First-principles data

r²SCAN with independent particles and G0W0's gap gives CaMgGe in P4/nmm an independent-particle electronic dielectric constant of 14.08 and a spread in the absorption edge across light polarizations of 0.75 eV. HSE06 hybrid DFT predicts that orthorhombic ordered Cs2Te0.5S2.5 in Pmn21 has a calculated band gap of 2.12 eV. r²SCAN+U gives O1-NiO2 in P-3m1 an average volume per atom of 10.3 Å^3/atom. r²SCAN+rVV10 gives YScCl3 in C2/m a theoretical density of 3.29 g cm⁻³, an E_hull (compound itself excluded from the hull) of -5 meV per atom and a cohesive energy (E_coh) of 4.66 eV atom⁻¹. r2SCAN meta-GGA gives orthorhombic RbGaO2 in Pna21 an average volume per atom of 16.4 Å^3/atom. vdW-DF-cx predicts that monoclinic MoNCl in C2/m has an average volume per atom of 16.4 Å^3/atom. r2SCAN meta-GGA gives orthorhombic Ba6AlSi5 in Amm2 a current spin polarisation (positive for majority spin) of 0.0 %, a minimum plasma energy ħω_p over all directions of 0.71 eV, a free-carrier plasma frequency along the direction where it is highest of 2.77 eV, a resistivity–mean free path product of 49.7 10⁻¹⁶ Ω m², a ρλ along the best axis of 28.0 10⁻¹⁶ Ω m² and a ρλ along the worst axis of 249.1 10⁻¹⁶ Ω m². r2SCAN meta-GGA gives cubic MgCuIn in F-43m an optical transmission window width above the lowest-energy plasmon of 0.00 eV, a hyperbolic bandwidth of 0.00 eV, a chroma C* of 29, a CIELAB L* of 87, a CIELAB a* of 14 and a CIE b* of 25. derived from perturbation theory for the dielectric response (r²SCAN) predicts that TlCuTe in Pnma has a greatest of the three principal refractive indices of 4.68 and an average Tl BEC of 2.75 e. HSE06 hybrid DFT gives orthorhombic K2SiO3 in Cmcm a calculated band gap of 5.57 eV. r²SCAN, of the electrons alone, at long wavelengths predicts that orthorhombic ScCl3 in Immm has a refractive index of 1.837 and a birefringence of 0.220. DFT (PBEsol) predicts that orthorhombic ZrAlSb in Pnma has a formation energy of -0.53 eV atom⁻¹. r²SCAN+D4 predicts that monoclinic YAs2O4Cl in P2/c has a theoretical density of 4.78 g cm⁻³ and an E_hull (compound itself excluded from the hull) of 7 meV per atom. r²SCAN+rVV10 gives hexagonal NaYI3 in P-6c2 a net spin moment of 0.00 μB/atom. r²SCAN+rVV10, from the optical spectrum gives ThNiAsN in P4/nmm an ω_p,intra of 3.82 eV. r2SCAN meta-GGA predicts that cubic Ba2TbSbO6 in Fm-3m has a modulus of elasticity in shear of 86 GPa and a Young's modulus (Y) of 215 GPa. DFT (PBEsol) predicts that Pd4AgCdP in P4/mmm has an electrical resistivity due to phonon scattering at 300 K along the least resistive direction of 9.56 μΩ-cm, a maximum-to-minimum directional resistivity ratio of 1.31, a phonon-limited electrical resistivity at 77 K from the Ziman formula of 1.89 μΩ-cm, a relative temperature coefficient of the electron-phonon resistivity, d(ln ρ)/dT, at 300 K of 0.36 % per K, a τ_Drude(300 K) of 27.5 fs and a PBEsol plasma energy of 3.96 eV. r2SCAN meta-GGA predicts that tetragonal BaAg2GeSi in I4mm has an electrical resistivity due to phonon scattering at 300 K along the least resistive direction of 12.78 μΩ-cm, a maximum-to-minimum directional resistivity ratio of 1.71, a phonon contribution to the resistivity at 77 K (Ziman formula, r2SCAN meta-GGA) of 3.11 μΩ-cm, a temperature coefficient of resistivity (TCR) due to electron-phonon scattering at 300 K, calculated with r2SCAN of 0.358 % per K, a Drude relaxation time at 300 K (r2SCAN) of 10.6 fs and a r2SCAN plasma frequency of 5.10 eV. r2SCAN meta-GGA predicts that tetragonal CuBe2GaS4 in I-42m has a formation energy of -0.94 eV atom⁻¹. PBEsol with the coupling to phonons predicts that hexagonal LaIr3B2 in P6/mmm has an electronic heat capacity coefficient γ_el of 7.80 mJ/(mol K²). r2SCAN meta-GGA predicts that NaSbO3 in Fd-3m has a formation energy of -1.75 eV atom⁻¹. r²SCAN with spin-orbit coupling gives rhombohedral WMo2Te6 in R3m a r2SCAN+SOC band gap of 0.56 eV. r²SCAN+rVV10 predicts that cubic SnAs in F-43m has an average volume per atom of 32.0 Å^3/atom. r²SCAN, from the optical spectrum predicts that cubic Li12CaHg in Fm-3c has an ω_p,intra of 4.45 eV.